First-principles data

trigonal magnesium hexafluorostannate (MgSnF6) in P312 / r2SCAN (remark: doubtful) / hole mass (harmonic mean over directions): 3.733 m_e
tetragonal GaAl2BN4 in I-42m / rMS-RPBEl / hole mass (harmonic mean over directions): 0.588 m_e
monoclinic ordered GeS0.25Te0.75 in C2/m / LDA (remark: doubtful: the gap is so narrow that the bands may be inverted) / hole mass (harmonic mean over directions): 0.096 m_e
trigonal lutetium yttrium oxide Lu5YO9 in P31m / PBEsol / hole mass (harmonic mean over directions): 0.863 m_e / shear modulus (Hill average): 48.68 GPa / Young's modulus (Hill average): 132.7 GPa / elastic constant C11: 270.5 GPa / elastic constant C12: 156.8 GPa
orthorhombic VIn3O4Cl4 in Fmm2 / r2SCAN+D3(BJ) (remark: doubtful) / hole mass (harmonic mean over directions): 3.310 m_e
KIrS2 in P-3m1 / PBEsol / hole mass (harmonic mean over directions): 0.905 m_e / shear modulus (Hill average): 41.54 GPa / Young's modulus (Hill average): 105.7 GPa / elastic constant C11: 165.6 GPa / elastic constant C12: 58.89 GPa
monoclinic BiSbSSe2 in Cm / optB86b-vdW / hole mass (harmonic mean over directions): 0.601 m_e
CsKLi2Te2 in P4mm / PBEsol / hole mass (harmonic mean over directions): 0.713 m_e / shear modulus (Hill average): 9.47 GPa / Young's modulus (Hill average): 23.94 GPa / elastic constant C11: 37.11 GPa / elastic constant C12: 7.63 GPa
rhombohedral lithium barium antimonide Li4BaSb2 in R-3m / TASK / hole mass (harmonic mean over directions): 0.414 m_e
AgZn2GaS4 in I-42m / mBJ / hole mass (harmonic mean over directions): 1.512 m_e
tetragonal rubidium potassium cadmium telluride RbKCdTe2 in I-4m2 / mBEEF / hole mass (harmonic mean over directions): 0.763 m_e
tetragonal Fr2MoOCl5 in I4mm / HLE17 / hole mass (harmonic mean over directions): 5.330 m_e / largest spin moment on one atom: 0.974 μB